First-principles data

1. α-quartz SiO2(0001) slab at a geminal hydroxyl coverage of 9.7 OH/nm², etch step (*O)SiF3 + FNO(g) → *ONO + SiF4(g) (FNO breaking the last Si-O back bond; once the site has reacted with 1 HF), 1.44 nm² cell: r2SCAN+rVV10 Δμ per cell along the outward normal (final minus initial surface, any gaseous product removed) -0.02 e Å